Simulation summary

Calculations on InBPSb [P3m1] with DFT (PBEsol) yield a formation energy from the elements of 0.2 eV per atom.
With DFT (PBEsol), we obtain for Au9InSn2 [P-6m2] a formation energy from the elements of 0.1 eV per atom.